Relaxed structures from a DFT study of B on Si's site next to F on O's site in HfSiO4 (I41/amd)

They can include metastable forms and reference structures, such as a clean host or a free molecule. Learned potentials proposed many of the starting structures, and made any amorphous part.

A periodic cell (BFHf30O119Si29, charge +1, net moment 1 μB), relaxed in HSE06:
180
Lattice="9.8859 3.2953 8.9375 3.2953 -9.8859 -8.9375 -3.2953 9.8859 -8.9375" pbc="T T T"
O -0.001 1.213 -15.975
O 1.208 -3.286 -14.485
O 1.21 0.002 -13.823
Hf 3.282 -0.007 -13.412
Si 0.009 3.298 -13.404
O 3.302 -2.083 -12.991
O 3.295 2.078 -12.996
O 0.013 2.088 -12.325
O 0.011 4.51 -12.328
Si 3.295 -3.296 -11.914
Hf -0.002 0.012 -11.915
Si 3.317 3.293 -11.924
O 2.087 -0.001 -11.507
O 4.518 0.01 -11.512
O -2.088 6.586 -11.507
O 4.565 3.275 -10.888
O 2.082 -3.29 -10.838
O 4.511 -3.297 -10.839
O 2.115 3.302 -10.834
Si 3.293 -6.592 -10.423
Si 3.301 0.003 -10.433
Hf 0.006 3.301 -10.428
Hf 6.59 3.363 -10.375
O 6.591 1.232 -10.103
O 6.59 -1.205 -10.028
O -0.003 1.221 -10.006
O 0.002 5.378 -10.013
O 3.278 -7.81 -9.353
O 3.302 -1.208 -9.356
O 3.299 1.219 -9.362
O 3.313 5.369 -9.354
O 3.302 -5.38 -9.347
Si 6.591 0.038 -8.976
Hf 3.295 -3.295 -8.936
Si -0.002 0.012 -8.927
Hf 3.285 3.291 -8.93
Si -0.002 6.59 -8.937
Hf -3.287 9.884 -8.93
O 1.212 -3.283 -8.52
O 5.383 -3.301 -8.523
O 1.212 3.294 -8.52
O 5.383 3.303 -8.529
O 7.795 3.304 -8.529
O 5.383 -6.6 -7.851
O 1.211 0.006 -7.854
O 5.381 0.037 -7.893
O 7.799 0.035 -7.893
O -1.217 6.589 -7.863
O 1.211 6.587 -7.861
Hf 3.298 -0.001 -7.457
Hf 3.297 -6.587 -7.446
Si 6.596 -3.298 -7.445
Si -0.005 3.292 -7.445
Si 6.589 3.305 -7.438
Hf 3.293 6.584 -7.448
O 3.301 -4.506 -7.034
O 3.302 -2.08 -7.038
O 3.293 2.082 -7.04
O 9.882 2.085 -7.04
O 3.294 4.502 -7.035
O 6.608 -4.512 -6.368
O 6.595 -2.078 -6.379
O -0.017 2.077 -6.369
O 6.589 2.09 -6.373
O -0.005 4.503 -6.368
O 6.589 4.519 -6.372
O 0.003 8.672 -6.371
Si 3.302 -3.293 -5.96
Hf 6.587 0.005 -5.973
Si 3.292 3.289 -5.957
Si 9.882 3.297 -5.96
Hf -0.004 6.586 -5.959
Hf 6.591 -6.596 -5.942
Hf 0.004 -0.002 -5.942
Hf 6.594 6.598 -5.949
O 4.503 -0.002 -5.556
O 8.669 0.008 -5.557
O 4.519 -6.591 -5.543
O 2.075 -0.003 -5.546
O 2.08 6.576 -5.542
O 4.507 6.577 -5.539
O 8.682 6.593 -5.54
O 2.088 -3.294 -4.884
O 4.514 -3.294 -4.884
O 8.678 -3.3 -4.866
O 2.078 3.287 -4.883
O 4.505 3.291 -4.883
O 8.671 3.303 -4.883
O 2.092 9.886 -4.874
Hf 6.594 -3.291 -4.468
Si 3.293 -0.005 -4.474
Si 9.879 0.025 -4.477
Hf -0.004 3.297 -4.466
Hf 6.588 3.297 -4.468
Si 3.293 6.555 -4.472
O 6.608 -5.382 -4.062
O 6.592 -1.211 -4.062
O -0.017 1.208 -4.062
O 6.587 1.213 -4.062
O -0.006 5.377 -4.052
O 6.593 5.38 -4.052
O 6.586 7.805 -4.052
O 3.29 -1.215 -3.395
O 9.88 -1.184 -3.394
O 3.289 1.205 -3.394
O 9.88 1.231 -3.395
O 3.292 5.36 -3.383
O 3.294 7.774 -3.392
F 9.886 -5.294 -3.301
Hf 3.299 -3.296 -2.979
Hf 9.886 -3.22 -2.967
Si 6.588 0.001 -2.985
Hf 3.292 3.281 -2.977
Si 6.592 6.591 -2.975
Hf 3.295 9.782 -2.997
O 5.383 -3.302 -2.567
O 7.81 -3.289 -2.559
O 11.962 -3.288 -2.557
O 1.209 3.286 -2.563
O 5.375 3.292 -2.569
O 7.803 3.299 -2.569
O 5.368 9.895 -2.573
O 1.181 0.007 -1.897
O 5.374 -0.003 -1.907
O 7.799 0.003 -1.905
O 5.377 6.591 -1.901
O 7.806 6.594 -1.901
Si 6.593 -3.299 -1.488
Hf 3.29 -0.006 -1.494
Hf 9.884 0.03 -1.485
Si 6.589 3.296 -1.499
Hf 3.296 6.565 -1.471
Si 6.586 9.888 -1.494
O 3.291 -2.084 -1.078
O 9.886 -2.057 -1.072
O 3.301 2.075 -1.068
O 9.878 2.097 -1.068
O 3.302 4.496 -1.064
O 9.886 -4.479 -1.046
O 6.586 -2.089 -0.411
O 6.59 2.085 -0.418
O 6.589 4.505 -0.416
O 6.582 8.676 -0.416
O 6.586 11.104 -0.422
Si 9.886 -3.258 0.019
Hf 6.588 -0.009 -0.009
Si 3.299 3.284 0.012
Hf 6.594 6.594 0.002
O 2.082 -0.002 0.415
O 4.507 -0.005 0.41
O 8.67 0.008 0.415
O 4.51 6.585 0.413
O 8.672 6.591 0.414
O 8.672 -3.27 1.087
O 11.1 -3.269 1.088
O 4.512 3.292 1.098
O 8.672 3.302 1.097
Si 3.298 -0.003 1.488
Si 9.883 0.008 1.491
Hf 6.592 3.292 1.451
Hf 6.586 9.882 1.484
O 6.589 -1.222 1.905
O 6.589 1.206 1.896
O 6.592 5.355 1.915
O 6.587 7.788 1.908
O 9.883 -1.203 2.572
O 3.304 1.21 2.567
O 9.879 1.219 2.57
Si 6.591 -0.008 2.969
Si 6.59 6.571 2.988
O 7.742 3.215 3.449
O 5.441 3.216 3.45
O 7.794 0.001 4.064
B 6.592 2.981 4.106
O 7.797 6.586 4.073
Hf 9.901 -0.002 4.465
O 9.887 2.079 4.881
O 6.591 2.193 5.299
Si 9.865 3.294 5.952
O 8.617 3.277 6.989

A periodic cell (BFHf30O119Si29), relaxed in HSE06:
180
Lattice="9.8859 3.2953 8.9375 3.2953 -9.8859 -8.9375 -3.2953 9.8859 -8.9375" pbc="T T T"
O -0.002 1.209 -15.974
O 1.208 -3.291 -14.483
O 1.209 -0.002 -13.821
Hf 3.289 -0.005 -13.41
Si 0.019 3.295 -13.407
O 3.294 -2.085 -12.994
O 3.284 2.074 -12.988
O 0.01 2.085 -12.326
O 0.011 4.508 -12.331
Si 3.294 -3.295 -11.915
Si 3.307 3.293 -11.922
O 2.078 -0.007 -11.502
O 4.506 0.009 -11.514
O -2.084 6.579 -11.503
O 4.523 3.303 -10.855
O 2.081 -3.292 -10.839
O 4.508 -3.292 -10.839
O 2.095 3.301 -10.842
Hf 6.589 3.306 -10.475
Si 3.301 -6.589 -10.421
Si 3.296 0.001 -10.432
Hf 0.005 3.297 -10.425
O 6.587 1.234 -10.063
O 6.587 -1.192 -10.029
O -0.01 1.216 -10.003
O 0.001 5.377 -10.013
O 3.297 -1.21 -9.354
O 3.291 1.215 -9.358
O 3.298 5.374 -9.352
O 3.298 -7.803 -9.347
O 3.306 -5.376 -9.347
Si 6.585 0.024 -8.962
Hf 3.3 -3.294 -8.936
Hf 3.299 3.293 -8.938
Hf 9.879 3.295 -8.939
Si -0.003 6.589 -8.937
O 1.214 -3.289 -8.522
O 5.383 -3.294 -8.521
O 1.212 3.288 -8.518
O 5.379 3.291 -8.541
O 7.798 3.29 -8.54
O 5.39 -6.591 -7.852
O 1.204 0 -7.853
O 5.374 0.025 -7.88
O 7.796 0.022 -7.88
O -1.217 6.586 -7.862
O 1.209 6.584 -7.86
Si 6.589 3.296 -7.461
Hf 3.312 -6.591 -7.442
Si 6.597 -3.297 -7.446
Hf 3.282 0.001 -7.45
Si -0.003 3.287 -7.443
Hf 3.297 6.579 -7.449
O 3.301 -4.506 -7.034
O 3.297 -2.081 -7.035
O 3.294 2.081 -7.034
O 9.881 2.08 -7.037
O 3.298 4.502 -7.035
O 6.617 -4.51 -6.368
O 6.592 -2.08 -6.376
O -0.023 2.074 -6.364
O 6.586 2.088 -6.378
O -0.001 4.501 -6.367
O 6.591 4.508 -6.382
O -0.005 8.668 -6.375
Si 3.299 -3.294 -5.958
Hf 6.58 0.006 -5.97
Si 3.294 3.292 -5.956
Si 9.883 3.292 -5.96
Hf 0 6.586 -5.958
Hf 6.598 6.588 -5.957
Hf 6.636 -6.604 -5.935
O 4.495 0.001 -5.55
O 8.667 0.005 -5.551
O 4.531 -6.594 -5.542
O 2.062 -0.001 -5.542
O 2.083 6.586 -5.543
O 4.511 6.586 -5.542
O 8.689 6.589 -5.543
O 2.086 -3.297 -4.882
O 4.513 -3.295 -4.885
O 8.678 -3.289 -4.862
O 2.08 3.293 -4.882
O 4.506 3.297 -4.879
O 8.671 3.298 -4.883
O 2.082 9.874 -4.897
Hf 6.595 -3.294 -4.469
Si 3.28 0.001 -4.472
Si 9.879 0.02 -4.474
Hf -0.002 3.293 -4.465
Hf 6.589 3.296 -4.47
Si 3.297 6.597 -4.467
O 6.616 -5.384 -4.063
O 6.588 -1.211 -4.06
O -0.027 1.206 -4.061
O 6.586 1.213 -4.061
O -0.003 5.377 -4.052
O 6.597 5.377 -4.056
O 6.596 7.8 -4.056
O 3.289 -1.211 -3.394
O 9.881 -1.186 -3.388
O 3.287 1.214 -3.392
O 9.88 1.228 -3.393
O 3.294 5.387 -3.386
O 3.296 7.818 -3.398
F 9.885 -5.279 -3.326
Hf 3.295 -3.296 -2.98
Hf 9.888 -3.23 -2.959
Si 6.587 0.001 -2.984
Hf 3.299 3.3 -2.973
Hf 9.881 3.304 -2.975
Si 6.596 6.588 -2.978
Hf 3.293 9.921 -3.017
O 5.381 -3.305 -2.57
O 7.806 -3.289 -2.559
O 11.97 -3.287 -2.555
O 1.214 3.289 -2.564
O 5.38 3.298 -2.563
O 7.801 3.298 -2.563
O 5.375 9.891 -2.576
O 1.2 0.005 -1.905
O 5.374 0 -1.908
O 7.801 0.002 -1.908
O 5.382 6.591 -1.904
O 7.808 6.59 -1.902
Si 6.589 -3.299 -1.489
Hf 3.289 0.002 -1.491
Hf 9.884 0.02 -1.482
Si 6.59 3.297 -1.481
Hf 3.299 6.605 -1.49
Si 6.585 9.882 -1.493
O 9.889 -4.503 -1.068
O 3.293 -2.085 -1.077
O 9.889 -2.073 -1.069
O 3.308 2.087 -1.067
O 9.871 2.09 -1.064
O 3.306 4.512 -1.067
O 6.585 -2.087 -0.417
O 6.59 2.081 -0.411
O 6.591 4.509 -0.406
O 6.583 8.671 -0.413
O 6.587 11.098 -0.421
Si 9.892 -3.293 0.007
Hf 6.586 -0.004 -0.007
Si 3.306 3.3 0.012
Si 9.876 3.302 0.016
Hf 6.593 6.582 0.006
O 2.078 -0.001 0.411
O 4.502 -0.008 0.409
O 8.675 -0.004 0.412
O 4.512 6.597 0.412
O 8.672 6.59 0.417
O 8.677 -3.292 1.079
O 11.106 -3.289 1.08
O 4.515 3.297 1.102
O 8.667 3.298 1.104
Si 3.291 -0.005 1.487
Si 9.887 -0.003 1.49
Hf 6.591 3.277 1.526
Hf 6.585 9.879 1.485
O 6.589 -1.239 1.896
O 6.588 1.174 1.876
O 6.591 5.358 1.928
O 6.589 7.79 1.913
O 9.891 -1.216 2.565
O 3.295 1.205 2.566
O 9.885 1.207 2.569
Si 6.589 -0.027 2.963
Hf 9.842 3.28 3.006
Si 6.592 6.576 2.995
O 5.459 3.143 3.446
O 7.722 3.143 3.446
O 7.802 -0.011 4.04
O 7.8 6.595 4.078
B 6.591 2.85 4.202
Hf 9.89 -0.006 4.467
O 9.895 2.073 4.889
O 6.59 2.159 5.409
Si 9.872 3.292 5.955
O 8.657 3.304 7.022

A periodic cell (BFHf30O119Si29, charge -2), relaxed in HSE06:
180
Lattice="9.8859 3.2953 8.9375 3.2953 -9.8859 -8.9375 -3.2953 9.8859 -8.9375" pbc="T T T"
O 0.004 1.205 -15.977
Si 0.007 -0.006 -14.9
O 1.206 -3.304 -14.484
O 1.21 -0.002 -13.819
Hf 3.328 -0.022 -13.397
Si 0.037 3.296 -13.417
O 3.259 -2.104 -12.986
O 3.3 2.064 -12.981
O 0.016 2.087 -12.334
O 0.019 4.508 -12.335
Si 3.287 -3.309 -11.909
Hf 0.004 0.009 -11.928
Si 3.309 3.289 -11.924
O 2.075 -0.007 -11.49
O 4.503 0 -11.47
O -2.076 6.57 -11.488
O 2.077 -3.307 -10.832
O 4.501 -3.298 -10.833
O 2.09 3.302 -10.849
O 4.51 3.311 -10.845
Hf 6.585 3.273 -10.543
Si 3.302 -6.591 -10.421
Si 3.284 0.01 -10.411
Hf 0.015 3.297 -10.429
O 6.582 -1.206 -9.997
O 0.005 1.219 -10.021
O 6.587 1.227 -10.023
O 0.017 5.375 -10.008
O 3.304 -7.805 -9.351
O 3.292 5.381 -9.357
O 3.309 -5.378 -9.348
O 3.284 -1.208 -9.338
O 3.276 1.226 -9.34
Hf 3.298 -3.29 -8.93
Si 6.578 0.016 -8.94
Hf 3.306 3.335 -8.925
Hf 9.872 3.294 -8.944
Si 0.005 6.59 -8.933
O 1.226 -3.285 -8.52
O 5.383 -3.304 -8.515
O 1.209 3.289 -8.519
O 5.373 3.287 -8.535
O 7.809 3.282 -8.534
O 5.388 -6.602 -7.872
O 1.199 -0.01 -7.867
O 5.366 0.018 -7.86
O 7.795 0.011 -7.863
O -1.215 6.569 -7.864
O 1.212 6.611 -7.851
Si 6.59 3.294 -7.474
Hf 3.33 -6.595 -7.436
Si 6.6 -3.304 -7.444
Hf 3.258 0.018 -7.436
Si -0.003 3.286 -7.443
Hf 3.3 6.761 -7.399
O 3.303 -4.506 -7.033
O 3.301 -2.08 -7.03
O 3.284 2.107 -7.03
O 9.887 2.073 -7.033
O 3.292 4.552 -7.031
O 6.627 -4.513 -6.366
O 6.592 -2.083 -6.377
O -0.031 2.075 -6.366
O 6.586 2.086 -6.382
O 0.001 4.502 -6.369
O 6.592 4.506 -6.389
O -0.052 8.647 -6.388
Si 3.296 -3.293 -5.955
Hf 6.572 0.004 -5.963
Si 3.288 3.336 -5.97
Hf 0.004 6.589 -5.954
Hf 6.605 6.591 -5.958
Hf 6.724 -6.623 -5.942
O 4.544 -6.599 -5.548
O 2.048 -0.007 -5.549
O 4.486 0.007 -5.545
O 8.664 0.003 -5.543
O 2.08 6.621 -5.524
O 4.518 6.62 -5.524
O 8.7 6.584 -5.547
O 2.09 -3.299 -4.877
O 4.516 -3.296 -4.887
O 8.676 -3.288 -4.859
O 2.077 3.307 -4.886
O 4.502 3.306 -4.893
O 8.672 3.296 -4.898
O 4.56 9.692 -4.85
O 2.029 9.69 -4.848
Hf 6.597 -3.302 -4.467
Si 3.259 0.001 -4.478
Si 9.88 0.01 -4.471
Hf -0.004 3.28 -4.468
Hf 6.588 3.299 -4.487
Si 3.3 6.619 -4.455
O 6.623 -5.383 -4.058
O 6.582 -1.21 -4.07
O -0.035 1.202 -4.061
O 6.582 1.216 -4.062
O 6.598 5.376 -4.064
O 6.636 7.787 -4.052
O 0.001 5.363 -4.047
O 3.279 -1.213 -3.4
O 9.889 -1.196 -3.389
O 3.276 1.216 -3.403
O 9.884 1.223 -3.4
O 3.293 5.379 -3.404
F 9.886 -5.272 -3.322
O 3.297 7.783 -3.336
Hf 3.289 -3.295 -2.984
Si 6.583 -0.001 -2.984
Hf 3.299 3.302 -2.992
Si 6.607 6.581 -2.977
Hf 3.292 9.911 -2.999
Hf 9.885 -3.255 -2.948
O 5.378 -3.292 -2.568
O 7.8 -3.274 -2.556
O 11.971 -3.291 -2.552
O 1.212 3.284 -2.568
O 5.378 3.329 -2.595
O 7.806 3.33 -2.596
O 5.378 9.874 -2.535
O 1.201 -0.002 -1.915
O 5.359 -0.015 -1.931
O 7.81 -0.016 -1.931
O 5.391 6.589 -1.906
O 7.819 6.586 -1.902
Si 6.585 -3.297 -1.48
Hf 3.29 0.001 -1.495
Hf 9.876 0.011 -1.483
Si 6.593 3.317 -1.513
Hf 3.3 6.603 -1.493
Si 6.596 9.875 -1.479
O 9.88 -4.512 -1.066
O 3.283 -2.09 -1.08
O 9.902 -2.085 -1.068
O 3.306 2.088 -1.088
O 9.872 2.09 -1.083
O 3.289 4.512 -1.09
O 6.591 2.081 -0.503
O 6.584 -2.081 -0.408
O 6.593 4.528 -0.436
O 6.594 8.665 -0.397
O 6.599 11.092 -0.408
Si 9.893 -3.306 0.01
Hf 6.583 -0.003 0.019
Si 3.297 3.301 -0.009
Si 9.882 3.303 -0.005
Hf 6.596 6.575 0.011
O 2.064 0.003 0.409
O 4.471 -0.029 0.379
O 8.704 -0.027 0.382
O 4.513 6.593 0.412
O 8.674 6.594 0.416
O 8.681 -3.272 1.087
O 11.115 -3.309 1.076
O 4.517 3.325 1.053
O 8.662 3.324 1.055
Si 3.284 -0.022 1.482
Si 9.889 -0.02 1.486
Hf 6.589 3.277 1.52
Hf 6.587 9.876 1.493
O 6.586 1.209 1.667
O 6.59 -1.097 1.94
O 6.592 5.379 1.916
O 6.586 7.797 1.926
O 9.936 -1.237 2.551
O 3.317 1.185 2.561
O 9.86 1.186 2.563
Hf 9.751 3.261 2.996
Si 6.591 6.575 3.001
Si 6.589 0.391 3.13
O 5.435 3.061 3.375
O 7.744 3.059 3.375
B 6.59 2.266 4.016
O 7.801 6.596 4.079
Hf 9.851 -0.026 4.475
O 9.88 2.058 4.894
O 6.59 2.108 5.5
Si 9.87 3.283 5.948
O 8.669 3.306 7.029

A periodic cell (BFHf30O119Si29, charge +1, net moment 1 μB), relaxed in DD-r2SCAN (26.9% exact exchange):
180
Lattice="9.8282 3.2761 8.9057 3.2761 -9.8282 -8.9057 -3.2761 9.8282 -8.9057" pbc="T T T"
O -0.002 1.206 -15.912
O 1.203 -3.267 -14.427
O 1.205 0.001 -13.776
Hf 3.263 -0.008 -13.363
Si 0.01 3.278 -13.355
O 3.284 -2.071 -12.939
O 3.28 2.063 -12.943
O 0.014 2.074 -12.284
O 0.011 4.484 -12.287
Si 3.276 -3.278 -11.869
Hf -0.002 0.011 -11.87
Si 3.298 3.273 -11.879
O 2.074 -0.002 -11.461
O 4.494 0.009 -11.465
O -2.075 6.547 -11.461
O 4.541 3.254 -10.851
O 2.067 -3.272 -10.802
O 4.486 -3.279 -10.803
O 2.101 3.281 -10.797
Si 3.273 -6.555 -10.385
Si 3.281 0.002 -10.394
Hf 0.006 3.28 -10.389
Hf 6.552 3.343 -10.33
O 6.552 1.224 -10.061
O 6.551 -1.202 -9.986
O -0.002 1.215 -9.965
O 0.002 5.344 -9.972
O 3.258 -7.767 -9.322
O 3.282 -5.349 -9.316
O 3.283 -1.205 -9.325
O 3.28 1.212 -9.331
O 3.294 5.335 -9.323
Hf 3.276 -3.277 -8.903
Si -0.002 0.011 -8.894
Si 6.552 0.036 -8.941
Hf 3.265 3.271 -8.896
Si -0.003 6.55 -8.903
Hf -3.268 9.825 -8.896
O 1.206 -3.266 -8.484
O 5.35 -3.284 -8.486
O 1.206 3.274 -8.484
O 5.35 3.283 -8.491
O 7.751 3.284 -8.491
O 5.347 0.035 -7.867
O 7.755 0.033 -7.867
O 5.349 -6.564 -7.826
O 1.206 0.005 -7.829
O -1.212 6.55 -7.837
O 1.205 6.547 -7.835
Hf 3.278 -6.55 -7.417
Si 6.557 -3.28 -7.417
Hf 3.277 -0.002 -7.429
Si -0.005 3.272 -7.417
Si 6.551 3.284 -7.408
Hf 3.274 6.544 -7.419
O 3.281 -4.483 -7.004
O 3.282 -2.068 -7.007
O 3.274 2.066 -7.009
O 9.824 2.07 -7.008
O 3.275 4.476 -7.004
O 6.556 -2.065 -6.359
O 6.551 2.075 -6.351
O 6.551 4.493 -6.351
O 0.003 8.619 -6.35
O 6.569 -4.488 -6.347
O -0.017 2.063 -6.349
O -0.006 4.478 -6.347
Hf 6.556 -6.558 -5.92
Si 3.283 -3.275 -5.937
Hf 6.548 0.004 -5.949
Si 3.273 3.269 -5.934
Si 9.824 3.276 -5.936
Hf -0.005 6.547 -5.935
Hf 6.556 6.558 -5.926
O 4.496 -6.554 -5.517
O 2.06 -0.005 -5.521
O 4.478 -0.003 -5.53
O 8.616 0.007 -5.531
O 2.066 6.535 -5.517
O 4.483 6.537 -5.514
O 8.63 6.553 -5.515
O 2.074 -3.276 -4.869
O 4.489 -3.276 -4.868
O 8.626 -3.284 -4.85
O 2.064 3.266 -4.868
O 4.48 3.269 -4.867
O 8.619 3.282 -4.868
O 2.079 9.83 -4.856
Si 3.272 -0.007 -4.457
Si 9.821 0.023 -4.46
Si 3.274 6.513 -4.455
Hf 6.555 -3.274 -4.45
Hf -0.003 3.276 -4.448
Hf 6.55 3.277 -4.448
O 6.569 -5.35 -4.041
O 6.553 -1.207 -4.041
O -0.017 1.202 -4.041
O 6.548 1.206 -4.041
O -0.007 5.343 -4.032
O 6.555 5.346 -4.032
O 6.547 7.76 -4.031
O 3.27 -1.211 -3.385
O 9.822 -1.181 -3.385
O 3.269 1.197 -3.384
O 9.822 1.224 -3.385
O 3.273 5.324 -3.373
O 3.275 7.726 -3.382
F 9.828 -5.27 -3.293
Hf 3.279 -3.278 -2.966
Hf 9.828 -3.204 -2.957
Si 6.549 0 -2.972
Hf 3.273 3.259 -2.964
Si 6.553 6.551 -2.963
Hf 3.276 9.717 -2.982
O 5.35 -3.284 -2.551
O 5.342 3.271 -2.553
O 7.759 3.279 -2.553
O 5.334 9.837 -2.557
O 7.766 -3.273 -2.544
O 11.89 -3.272 -2.543
O 1.203 3.265 -2.549
O 1.176 0.005 -1.893
O 5.341 -0.004 -1.902
O 7.755 0.002 -1.9
O 5.343 6.552 -1.897
O 7.762 6.555 -1.896
Si 6.554 -3.281 -1.481
Hf 3.27 -0.007 -1.487
Hf 9.825 0.028 -1.478
Si 6.551 3.275 -1.49
Hf 3.277 6.523 -1.464
Si 6.547 9.83 -1.486
O 3.271 -2.072 -1.068
O 9.828 -2.044 -1.064
O 3.281 2.058 -1.059
O 9.821 2.082 -1.059
O 3.282 4.469 -1.055
O 9.828 -4.454 -1.04
O 6.548 -2.076 -0.412
O 6.552 2.07 -0.417
O 6.55 4.48 -0.417
O 6.543 8.623 -0.416
O 6.547 11.04 -0.423
Si 9.828 -3.24 0.019
Hf 6.549 -0.009 -0.006
Si 3.279 3.262 0.014
Hf 6.555 6.555 0.004
O 2.068 -0.003 0.419
O 4.483 -0.006 0.414
O 8.618 0.006 0.419
O 4.485 6.545 0.417
O 8.62 6.552 0.417
O 8.62 -3.253 1.08
O 11.037 -3.252 1.08
O 4.486 3.27 1.091
O 8.62 3.282 1.09
Si 3.279 -0.004 1.485
Si 9.825 0.007 1.487
Hf 6.553 3.274 1.451
Hf 6.547 9.823 1.481
O 6.55 -1.217 1.906
O 6.55 1.201 1.897
O 6.553 5.324 1.911
O 6.548 7.745 1.908
O 9.824 -1.199 2.56
O 3.285 1.203 2.556
O 9.82 1.212 2.559
Si 6.552 -0.008 2.962
Hf 9.828 3.274 2.986
Si 6.551 6.533 2.979
O 5.406 3.203 3.439
O 7.7 3.202 3.438
O 7.749 0.003 4.05
B 6.553 2.98 4.088
O 7.752 6.544 4.056
Hf 9.842 -0.003 4.451
O 9.824 2.064 4.87
O 6.553 2.181 5.287
Si 9.806 3.274 5.933
O 8.564 3.255 6.962

A periodic cell (BFHf30O119Si29), relaxed in DD-r2SCAN (26.9% exact exchange):
180
Lattice="9.8282 3.2761 8.9057 3.2761 -9.8282 -8.9057 -3.2761 9.8282 -8.9057" pbc="T T T"
O -0.002 1.203 -15.912
O 1.203 -3.273 -14.426
O 1.204 -0.004 -13.776
Hf 3.27 -0.006 -13.362
Si 0.018 3.275 -13.359
O 3.275 -2.072 -12.943
O 3.265 2.059 -12.937
O 0.01 2.07 -12.286
O 0.011 4.483 -12.291
Si 3.275 -3.277 -11.872
Si 3.287 3.273 -11.879
O 2.064 -0.008 -11.457
O 4.482 0.008 -11.468
O -2.071 6.54 -11.457
O 2.067 -3.274 -10.805
O 4.483 -3.274 -10.804
O 2.08 3.28 -10.807
O 4.497 3.285 -10.82
Si 3.282 -6.552 -10.384
Si 3.276 -0.001 -10.395
Hf 0.005 3.277 -10.388
Hf 6.551 3.285 -10.439
O 6.548 -1.189 -9.988
O -0.01 1.209 -9.963
O 6.549 1.226 -10.023
O 0.001 5.343 -9.973
O 3.28 -7.76 -9.318
O 3.287 -5.344 -9.318
O 3.278 -1.206 -9.324
O 3.272 1.208 -9.329
O 3.278 5.34 -9.322
Hf 3.28 -3.276 -8.903
Si 6.546 0.022 -8.929
Hf 3.279 3.273 -8.906
Hf 9.821 3.275 -8.907
Si -0.003 6.55 -8.905
O 1.209 -3.271 -8.488
O 5.35 -3.276 -8.486
O 1.207 3.268 -8.483
O 5.345 3.27 -8.506
O 7.755 3.269 -8.505
O 5.34 0.023 -7.855
O 7.752 0.021 -7.855
O 5.357 -6.554 -7.828
O 1.198 -0.001 -7.829
O -1.212 6.546 -7.838
O 1.204 6.545 -7.836
Hf 3.292 -6.554 -7.416
Si 6.559 -3.279 -7.419
Hf 3.263 0 -7.423
Si -0.003 3.267 -7.416
Si 6.55 3.276 -7.435
Hf 3.277 6.54 -7.423
O 3.281 -4.483 -7.004
O 3.277 -2.069 -7.005
O 3.275 2.066 -7.004
O 9.823 2.064 -7.007
O 3.279 4.476 -7.005
O 6.553 -2.067 -6.356
O 6.548 2.072 -6.359
O 6.552 4.482 -6.363
O -0.005 8.615 -6.356
O 6.578 -4.487 -6.349
O -0.023 2.06 -6.345
O -0.001 4.475 -6.348
Hf 6.598 -6.566 -5.913
Si 3.279 -3.276 -5.937
Hf 6.541 0.005 -5.948
Si 3.275 3.271 -5.934
Si 9.825 3.272 -5.938
Hf 0 6.547 -5.936
Hf 6.56 6.548 -5.936
O 4.506 -6.556 -5.518
O 2.048 -0.002 -5.518
O 4.47 0 -5.526
O 8.614 0.004 -5.526
O 2.069 6.547 -5.519
O 4.487 6.547 -5.519
O 8.636 6.549 -5.52
O 2.072 -3.279 -4.868
O 4.488 -3.276 -4.871
O 2.066 3.273 -4.868
O 4.481 3.277 -4.865
O 8.619 3.277 -4.869
O 2.068 9.817 -4.883
O 8.626 -3.273 -4.848
Hf 6.556 -3.276 -4.453
Si 3.26 0 -4.455
Si 9.822 0.019 -4.458
Hf 6.551 3.276 -4.454
Si 3.278 6.558 -4.451
Hf -0.002 3.273 -4.448
O 6.575 -5.351 -4.044
O 6.549 -1.207 -4.04
O -0.025 1.2 -4.041
O 6.547 1.207 -4.042
O -0.003 5.342 -4.033
O 6.558 5.343 -4.038
O 6.557 7.755 -4.037
O 3.27 -1.207 -3.385
O 9.824 -1.182 -3.38
O 3.268 1.208 -3.384
O 9.822 1.22 -3.384
O 3.275 5.353 -3.378
O 3.277 7.773 -3.389
F 9.829 -5.252 -3.319
Hf 3.276 -3.277 -2.969
Si 6.548 0 -2.973
Hf 3.28 3.28 -2.962
Hf 9.823 3.284 -2.964
Si 6.557 6.549 -2.967
Hf 3.274 9.862 -3.005
Hf 9.83 -3.214 -2.949
O 5.347 -3.286 -2.556
O 1.209 3.269 -2.55
O 5.342 9.832 -2.562
O 7.762 -3.273 -2.546
O 11.898 -3.27 -2.541
O 5.347 3.277 -2.55
O 7.757 3.277 -2.549
O 1.195 0.004 -1.902
O 5.34 -0.001 -1.905
O 7.757 0.001 -1.905
O 5.348 6.551 -1.901
O 7.764 6.55 -1.899
Si 6.551 -3.281 -1.484
Hf 3.27 0.001 -1.485
Hf 9.826 0.018 -1.476
Si 6.552 3.276 -1.476
Hf 3.279 6.565 -1.484
Si 6.546 9.823 -1.488
O 9.831 -4.479 -1.063
O 3.273 -2.072 -1.069
O 9.832 -2.061 -1.062
O 3.289 2.072 -1.059
O 9.813 2.075 -1.056
O 3.287 4.487 -1.059
O 6.547 -2.074 -0.419
O 6.552 2.066 -0.413
O 6.553 4.482 -0.408
O 6.544 8.617 -0.415
O 6.549 11.034 -0.423
Si 9.835 -3.276 0.006
Hf 6.548 -0.005 -0.007
Si 3.287 3.28 0.012
Si 9.818 3.281 0.016
Hf 6.554 6.543 0.007
O 2.064 -0.002 0.414
O 4.478 -0.009 0.413
O 8.623 -0.006 0.415
O 4.487 6.557 0.415
O 8.62 6.551 0.42
O 8.625 -3.275 1.07
O 11.043 -3.272 1.071
O 4.491 3.277 1.094
O 8.615 3.277 1.097
Si 3.272 -0.005 1.482
Si 9.829 -0.003 1.485
Hf 6.552 3.258 1.521
Hf 6.546 9.82 1.48
O 6.551 -1.234 1.894
O 6.55 1.169 1.875
O 6.553 5.325 1.924
O 6.551 7.745 1.911
O 9.833 -1.212 2.552
O 3.276 1.2 2.554
O 9.827 1.201 2.557
Si 6.551 -0.028 2.954
Hf 9.784 3.261 2.996
Si 6.553 6.535 2.985
O 5.424 3.129 3.44
O 7.68 3.128 3.441
O 7.758 -0.011 4.023
O 7.755 6.554 4.06
B 6.552 2.838 4.193
Hf 9.831 -0.007 4.451
O 9.838 2.058 4.876
O 6.552 2.145 5.392
Si 9.815 3.272 5.934
O 8.606 3.285 6.993
